formula; system; theory; remark; result
pristine (111) facet of Rh; ordered monolayer of the thiol C2H6S (R-SH → RS* + ½ H2, R = ethyl), 4.02 molecules per square nanometre, with 1 in the computational cell; rev-vdW-DF2; not checked against measurements; "energy of reaction per attached molecule starting from the unfunctionalised substrate and the gas (negative if downhill) -2.05 eV; ΔE_rxn per unit area (vs uncoated surface + gas, negative if exothermic) -8.2 eV/nm²; substrate workfunction (WF) before SAM deposition 5.46 eV"
pristine α-Al2O3(1-102); ordered monolayer of the phosphonic acid C10H6F17O3P (R-PO(OH)2 → RPO3H* + H*, R = 1H,1H,2H,2H-perfluorodecyl, H* on a surface anion), 3.08 molecules per square nanometre, with 3 in the computational cell; BEEF-vdW on rev-vdW-DF2 geometries; "not checked against measurements; protons moved, so the layer isn't quite the equation's product"; energy of reaction per attached molecule starting from the unfunctionalised substrate and the gas (negative if downhill) -4.30 eV
bare Ir(111); ordered monolayer of the phosphonic acid C12H27O3P (R-PO(OH)2 → RPO3* + H2, R = dodecyl), 5.24 molecules per nm², 1 per cell; optB88-vdW on rev-vdW-DF2 geometries; "not checked against measurements; a thicker slab probably binds a little more strongly"; energy of reaction per attached molecule starting from the unfunctionalised substrate and the gas (negative if downhill) -2.25 eV
bare wurtzite ZnO(10-10); ordered monolayer of the phosphonic acid C11H23O3P (R-PO(OH)2 → RPO3H* + H*, R = undec-10-enyl, H* on a surface anion), 2.39 molecules per square nanometre, with 2 in the computational cell; r2SCAN+rVV10 on rev-vdW-DF2 geometries; "not checked against measurements; protons moved, so the layer isn't quite the equation's product"; energy of reaction per attached molecule starting from the unfunctionalised substrate and the gas (negative if downhill) -4.25 eV
pristine (111) facet of Au; ordered monolayer of the alkyne C14H26 (R-C≡CH → RCC* + ½ H2, R = dodecyl), 3.92 molecules per square nanometre, with 2 in the computational cell; optB88-vdW on rev-vdW-DF2 geometries; "not checked against measurements; without the herringbone reconstruction"; energy of reaction per attached molecule starting from the unfunctionalised substrate and the gas (negative if downhill) -1.06 eV
bare tetragonal SrTiO3(001), SrO-ended; ordered monolayer of the sulfonic acid C12H26O3S (R-SO3H → RSO3* + H*, R = dodecyl, H* on a surface anion), 2.2 molecules per square nanometre, with 2 in the computational cell; optB88-vdW on rev-vdW-DF2 geometries; not checked against measurements; energy of reaction per attached molecule starting from the unfunctionalised substrate and the gas (negative if downhill) -4.26 eV
pristine (110) facet of Ta; ordered monolayer of the carboxylic acid C5H10O2 (R-COOH → RCOO* + ½ H2, R = butyl), 5.21 molecules per square nanometre, with 2 in the computational cell; r2SCAN+rVV10 on rev-vdW-DF2 geometries; "not checked against measurements; a carboxylate has bent over, and binds through its carbon too"; energy of reaction per attached molecule starting from the unfunctionalised substrate and the gas (negative if downhill) -3.79 eV
(2×1) phase of H on Ge(100) with all dimers doubly occupied (one H per dimer atom); ordered monolayer of the alkene C8H3F5 (Ge-H* + R-CH=CH2 → Ge-CH2CH2R*, R = pentafluorophenyl), 3.13 molecules per square nanometre, with 2 in the computational cell; rev-vdW-DF2; not checked against measurements; "energy of reaction per attached molecule starting from the unfunctionalised substrate and the gas (negative if downhill) -1.59 eV; ΔE_rxn per unit area (vs uncoated surface + gas, negative if exothermic) -5.0 eV/nm²"
clean RuAl(110) surface; ordered monolayer of the phosphonic acid C10H6F17O3P (R-PO(OH)2 → RPO3H* + ½ H2, R = 1H,1H,2H,2H-perfluorodecyl), 3.19 molecules per square nanometre, with 2 in the computational cell; optB88-vdW on rev-vdW-DF2 geometries; "not checked against measurements; r2SCAN+rVV10's magnetism here may be an artefact"; energy of reaction per attached molecule starting from the unfunctionalised substrate and the gas (negative if downhill) -3.14 eV
pristine (111) facet of Al; ordered monolayer of the phosphonic acid C11H25O4P (R-PO(OH)2 → RPO3H* + ½ H2, R = 11-hydroxyundecyl), 4.15 molecules per square nanometre, with 2 in the computational cell; BEEF-vdW on rev-vdW-DF2 geometries; "not checked against measurements; a thicker slab binds a little more weakly"; energy of reaction per attached molecule starting from the unfunctionalised substrate and the gas (negative if downhill) -3.04 eV
bare hexagonal La2O3(0001); ordered monolayer of the phosphonic acid C18H39O3P (R-PO(OH)2 → RPO3H* + H*, R = octadecyl, H* on a surface anion), 3.74 molecules per nm², 2 per cell; r2SCAN+rVV10 on rev-vdW-DF2 geometries; "not checked against measurements; protons moved, so the layer isn't quite the equation's product; includes a rearrangement of the surface"; energy of reaction per attached molecule starting from the unfunctionalised substrate and the gas (negative if downhill) -5.27 eV
hydroxylated monoclinic-phase ZrO2 (-111), bridging OH density 4.5 per nm²; ordered monolayer of the silanetriol C6H8O3Si (O-H* + R-Si(OH)3 → O-Si(OH)2R* + H2O, R = phenyl), 4.51 molecules per square nanometre, with 2 in the computational cell; BEEF-vdW on rev-vdW-DF2 geometries; "not checked against measurements; the silanes aren't cross-linked; includes a rearrangement of the surface"; energy of reaction per attached molecule starting from the unfunctionalised substrate and the gas (negative if downhill) -0.79 eV
bare anatase TiO2(101); ordered monolayer of the phosphonic acid C6H6F9O3P (R-PO(OH)2 → RPO3H* + H*, R = 1H,1H,2H,2H-perfluorohexyl, H* on a surface anion), 3.45 molecules per nm², 2 per cell; rev-vdW-DF2; not checked against measurements; "energy of reaction per attached molecule starting from the unfunctionalised substrate and the gas (negative if downhill) -2.58 eV; ΔE_rxn per unit area (vs uncoated surface + gas, negative if exothermic) -8.9 eV/nm²"
pristine (110) facet of Nb; ordered monolayer of the thiol C4H10S (R-SH → RS* + ½ H2, R = butyl), 4.34 molecules per square nanometre, with 1 in the computational cell; rev-vdW-DF2; not checked against measurements; "energy of reaction per attached molecule starting from the unfunctionalised substrate and the gas (negative if downhill) -3.01 eV; ΔE_rxn per unit area (vs uncoated surface + gas, negative if exothermic) -13.1 eV/nm²; substrate workfunction (WF) before SAM deposition 4.70 eV"
pristine (110) facet of Cu; ordered monolayer of the thiol C18H38S (R-SH → RS* + ½ H2, R = octadecyl), 3.72 molecules per square nanometre, with 1 in the computational cell; optB88-vdW on rev-vdW-DF2 geometries; "not checked against measurements; without the metal adatoms that real thiolates bind; a thicker slab binds a little more weakly"; energy of reaction per attached molecule starting from the unfunctionalised substrate and the gas (negative if downhill) -3.51 eV
bare monoclinic HfO2(001); ordered monolayer of the phosphonic acid C6H2F5O3P (R-PO(OH)2 → RPO3H* + H*, R = pentafluorophenyl, H* on a surface anion), 3.79 molecules per nm², 2 per cell; rev-vdW-DF2; "not checked against measurements; the surface may rebuild to a lower form; protons moved, so the layer isn't quite the equation's product; includes a rearrangement of the surface"; "energy of reaction per attached molecule starting from the unfunctionalised substrate and the gas (negative if downhill) -3.60 eV; ΔE_rxn per unit area (vs uncoated surface + gas, negative if exothermic) -13.7 eV/nm²"
bare NiAl(110); ordered monolayer of the carboxylic acid C13H10O2 (R-COOH → RCOO* + ½ H2, R = biphenyl-4-yl), 4.33 molecules per nm², 2 per cell; rev-vdW-DF2; not checked against measurements; "energy of reaction per attached molecule starting from the unfunctionalised substrate and the gas (negative if downhill) -2.22 eV; ΔE_rxn per unit area (vs uncoated surface + gas, negative if exothermic) -9.6 eV/nm²; substrate workfunction (WF) before SAM deposition 4.89 eV"
pristine (110) surface of rutile SnO2; ordered monolayer of C6H6O (R-OH → RO* + H*, R = phenyl, H* on a surface anion), 4.66 molecules per square nanometre, with 2 in the computational cell; rev-vdW-DF2; "not checked against measurements; sensitive to the slab's thickness"; "energy of reaction per attached molecule starting from the unfunctionalised substrate and the gas (negative if downhill) -1.71 eV; ΔE_rxn per unit area (vs uncoated surface + gas, negative if exothermic) -8.0 eV/nm²"
clean GaN(10-10) surface; ordered monolayer of the thiol C6HF5S (R-SH → RS* + H*, R = pentafluorophenyl, H* on a surface anion), 2.43 molecules per square nanometre, with 2 in the computational cell; BEEF-vdW on rev-vdW-DF2 geometries; not checked against measurements; energy of reaction per attached molecule starting from the unfunctionalised substrate and the gas (negative if downhill) -2.89 eV
bare Ga2O3(010) in its β phase; ordered monolayer of the carboxylic acid C11H5F17O2 (R-COOH → RCOO* + H*, R = 1H,1H,2H,2H-perfluorodecyl, H* on a surface anion), 1.46 molecules per square nanometre, with 1 in the computational cell; optB88-vdW on rev-vdW-DF2 geometries; "not checked against measurements; the uncoated surface has a lower, rebuilt form"; energy of reaction per attached molecule starting from the unfunctionalised substrate and the gas (negative if downhill) -4.42 eV
pristine (110) facet of Mo; ordered monolayer of the carboxylic acid C12H22O2 (R-COOH → RCOO* + ½ H2, R = undec-10-enyl), 3.58 molecules per square nanometre, with 1 in the computational cell; optB88-vdW on rev-vdW-DF2 geometries; "not checked against measurements; a carboxylate has bent over, and binds through its carbon too"; energy of reaction per attached molecule starting from the unfunctionalised substrate and the gas (negative if downhill) -3.52 eV
bare θ-TaN(0001), ending in Ta; ordered monolayer of the phosphonic acid C6H7O3P (R-PO(OH)2 → RPO3H* + ½ H2, R = phenyl), 3.84 molecules per square nanometre, with 2 in the computational cell; BEEF-vdW on rev-vdW-DF2 geometries; "not checked against measurements; the uncoated surface has a lower, rebuilt form; not every molecule is bonded to the surface; a ring has leant over, and binds through its carbons; a proton has passed between the heads, so the equation gives their average form"; energy of reaction per attached molecule starting from the unfunctionalised substrate and the gas (negative if downhill) -3.00 eV
bare rutile GeO2(110); ordered monolayer of the sulfonic acid C8H18O3S (R-SO3H → RSO3* + H*, R = octyl, H* on a surface anion), 3.74 molecules per nm², 2 per cell; optB88-vdW on rev-vdW-DF2 geometries; "not checked against measurements; sensitive to the slab's thickness"; energy of reaction per attached molecule starting from the unfunctionalised substrate and the gas (negative if downhill) -2.93 eV
clean ZrN(100) surface; ordered monolayer of the amine C18H39N (R-NH2 → RNH2*, R = octadecyl), 3.82 molecules per square nanometre, with 2 in the computational cell; optB88-vdW on rev-vdW-DF2 geometries; not checked against measurements; energy of reaction per attached molecule starting from the unfunctionalised substrate and the gas (negative if downhill) -3.12 eV
clean TiN(100) surface; ordered monolayer of the carboxylic acid C12H25NO2 (R-COOH → RCOO* + ½ H2, R = 11-aminoundecyl), 4.48 molecules per square nanometre, with 2 in the computational cell; rev-vdW-DF2; not checked against measurements; "energy of reaction per attached molecule starting from the unfunctionalised substrate and the gas (negative if downhill) -3.24 eV; ΔE_rxn per unit area (vs uncoated surface + gas, negative if exothermic) -14.5 eV/nm²; substrate workfunction (WF) before SAM deposition 3.19 eV"
pristine (111) facet of Ni; ordered monolayer of C6H6O (R-OH → RO* + ½ H2, R = phenyl), 3.21 molecules per square nanometre, with 1 in the computational cell; BEEF-vdW on rev-vdW-DF2 geometries; not checked against measurements; "energy of reaction per attached molecule starting from the unfunctionalised substrate and the gas (negative if downhill) 0.03 eV; substrate workfunction (WF) before SAM deposition 5.28 eV"
bare Pt(111); ordered monolayer of C6H6O (R-OH → RO* + ½ H2, R = phenyl), 3.75 molecules per nm², 1 per cell; rev-vdW-DF2; not checked against measurements; "energy of reaction per attached molecule starting from the unfunctionalised substrate and the gas (negative if downhill) -0.35 eV; ΔE_rxn per unit area (vs uncoated surface + gas, negative if exothermic) -1.3 eV/nm²; substrate workfunction (WF) before SAM deposition 5.98 eV"
tetragonal W2N of β-Mo2N type, bare (001) surface; ordered monolayer of the phosphonic acid C12H27O3P (R-PO(OH)2 → RPO3H* + ½ H2, R = dodecyl), 3.64 molecules per square nanometre, with 2 in the computational cell; r2SCAN+rVV10 on rev-vdW-DF2 geometries; "not checked against measurements; the uncoated surface has a lower, rebuilt form"; energy of reaction per attached molecule starting from the unfunctionalised substrate and the gas (negative if downhill) -4.74 eV
clean MgO(100) surface; ordered monolayer of the phosphonic acid C6H7O3P (R-PO(OH)2 → RPO3H* + H*, R = phenyl, H* on a surface anion), 4.55 molecules per square nanometre, with 2 in the computational cell; BEEF-vdW on rev-vdW-DF2 geometries; "not checked against measurements; protons moved, so the layer isn't quite the equation's product; the molecules pull a cation off the surface, and may etch it"; energy of reaction per attached molecule starting from the unfunctionalised substrate and the gas (negative if downhill) -2.37 eV
pristine (110) facet of W; ordered monolayer of the carboxylic acid C13H23F3O2 (R-COOH → RCOO* + ½ H2, R = 12,12,12-trifluorododecyl), 4.72 molecules per square nanometre, with 1 in the computational cell; rev-vdW-DF2; "not checked against measurements; a carboxylate has bent over, and binds through its carbon too"; "energy of reaction per attached molecule starting from the unfunctionalised substrate and the gas (negative if downhill) -3.18 eV; ΔE_rxn per unit area (vs uncoated surface + gas, negative if exothermic) -15.0 eV/nm²"